Computed values

With r2SCAN+D3(BJ), we obtain for a (100)-oriented surface of tetragonal Rh2YZn2 in P4/mbm, tetragonal (18.0 Å film) a near-Fermi-level density of states (DOS, window half-width ≈ 0.2 eV) of 0.362 states/eV per atom. Calculations on a sheet of Zr3VS8 in R-3m (1 layer) with LDA yield a near-Fermi-level density of states (DOS, window half-width ≈ 0.2 eV) of 0.400 states/eV per atom, a spin polarisation near the Fermi level of 98.93 % and a maximum spin magnetic moment on a single atom of 1.170 μB. With r²SCAN, we obtain for a (0001)-oriented surface of hexagonal CrPt3 in P63/mmc, hexagonal (11.2 Å film) a near-Fermi-level density of states (DOS, window half-width ≈ 0.2 eV) of 1.280 states/eV per atom, a spin polarisation near the Fermi level of 44.52 % and a maximum spin magnetic moment on a single atom of 3.606 μB. Calculations on NiCu2Al2 in Cm with HISS yield a near-Fermi-level density of states (DOS, window half-width ≈ 0.2 eV) of 0.208 states/eV per atom. Calculations on a (100)-oriented surface of tetragonal CsCuF3 in I4/mcm, tetragonal (12.9 Å film) with rev-vdW-DF2 (remark: doubtful) yield a near-Fermi-level density of states (DOS, window half-width ≈ 0.2 eV) of 0.218 states/eV per atom. Calculations on a (110)-oriented surface of monoclinic CoMnNi2Pt2 in P2/m, monoclinic (13.7 Å film) with LDA yield a near-Fermi-level density of states (DOS, window half-width ≈ 0.2 eV) of 1.295 states/eV per atom, a spin polarisation near the Fermi level of -19.82 % and a maximum spin magnetic moment on a single atom of 3.840 μB. Calculations on tetragonal CaMg5Y4 in P4/mmm, tetragonal with SOGGA yield a near-Fermi-level density of states (DOS, window half-width ≈ 0.2 eV) of 1.110 states/eV per atom. Calculations on rhombohedral Fe2Sb3 in R-3c, rhombohedral with AM05 yield a near-Fermi-level density of states (DOS, window half-width ≈ 0.2 eV) of 0.782 states/eV per atom, a spin polarisation near the Fermi level of -23.80 % and a maximum spin magnetic moment on a single atom of 0.457 μB. Calculations on a (101)-oriented surface of tetragonal GaRuSr in P4/nmm, tetragonal (7.5 Å film) with r²SCAN (remark: doubtful) yield a near-Fermi-level density of states (DOS, window half-width ≈ 0.2 eV) of 0.428 states/eV per atom. With HSE06, we obtain for a (0001)-oriented surface of trigonal Au2Pt7 in P-31m, trigonal (13.7 Å film) a near-Fermi-level density of states (DOS, window half-width ≈ 0.2 eV) of 0.771 states/eV per atom. Calculations on a (110)-oriented surface of tetragonal AlMoTi2 in P4/mmm, tetragonal (9.1 Å film) with HSEsol+SOC yield a near-Fermi-level density of states (DOS, window half-width ≈ 0.2 eV) of 0.700 states/eV per atom. With HSE06, we obtain for a (010)-oriented surface of monoclinic Al4Mg2Sr3 in C2/m, monoclinic (4.8 Å film) a near-Fermi-level density of states (DOS, window half-width ≈ 0.2 eV) of 0.448 states/eV per atom. Calculations on a (11-20)-oriented surface of trigonal Al2N2Ti3V in P3m1, trigonal (5.9 Å film) with r²SCAN yield a near-Fermi-level density of states (DOS, window half-width ≈ 0.2 eV) of 0.631 states/eV per atom. Calculations on a (11-20)-oriented surface of trigonal MoNbTi in P3m1, trigonal (4.5 Å film) with optB88-vdW yield a near-Fermi-level density of states (DOS, window half-width ≈ 0.2 eV) of 1.502 states/eV per atom. Calculations on the (110) surface of BaIn3Bi2 in C2/m (10.6 Å film) with HSE06 yield a near-Fermi-level density of states (DOS, window half-width ≈ 0.2 eV) of 0.294 states/eV per atom. Calculations on a (101)-oriented slab of CoIn2 (about 8 Å thick, with Ir for the outermost Co) with PBEsol yield a near-Fermi-level density of states (DOS, window half-width ≈ 0.2 eV) of 0.642 states/eV per atom, a spin polarisation near the Fermi level of -5.88 % and a maximum spin magnetic moment on a single atom of 0.473 μB. With PBEsol, we obtain for rhombohedral Al3Co4Ni in R3m, rhombohedral a near-Fermi-level density of states (DOS, window half-width ≈ 0.2 eV) of 0.946 states/eV per atom, a spin polarisation near the Fermi level of -46.20 % and a maximum spin magnetic moment on a single atom of 1.754 μB. With HSE06, we obtain for a (110)-oriented surface of orthorhombic AlNZr3 in Cmcm, orthorhombic (6.4 Å film) a near-Fermi-level density of states (DOS, window half-width ≈ 0.2 eV) of 0.740 states/eV per atom. With EV93, we obtain for a (100)-oriented surface of tetragonal Ir2Rh in I4/mmm, tetragonal (6.7 Å film) a near-Fermi-level density of states (DOS, window half-width ≈ 0.2 eV) of 1.613 states/eV per atom. Calculations on Ti2Cu3Al in Cmmm with LDA yield a near-Fermi-level density of states (DOS, window half-width ≈ 0.2 eV) of 1.036 states/eV per atom, a spin polarisation near the Fermi level of 1.77 % and a maximum spin magnetic moment on a single atom of 0.240 μB. Calculations on tetragonal PdRh4Ti5 in P4/mmm, tetragonal with r²SCAN yield a near-Fermi-level density of states (DOS, window half-width ≈ 0.2 eV) of 1.117 states/eV per atom. Calculations on a (101)-oriented surface of tetragonal AsBaSc in P4/nmm, tetragonal (4.0 Å film) with r2SCAN+SOC yield a near-Fermi-level density of states (DOS, window half-width ≈ 0.2 eV) of 1.565 states/eV per atom. With HSE06, we obtain for a (010)-oriented surface of monoclinic La2SiZn in P21/m, monoclinic (8.2 Å film) a near-Fermi-level density of states (DOS, window half-width ≈ 0.2 eV) of 0.763 states/eV per atom. With PBEsol, we obtain for a (001)-oriented surface of orthorhombic Ge6MoV2 in C222, orthorhombic (19.7 Å film) a near-Fermi-level density of states (DOS, window half-width ≈ 0.2 eV) of 0.640 states/eV per atom, a spin polarisation near the Fermi level of -3.07 % and a maximum spin magnetic moment on a single atom of 1.224 μB.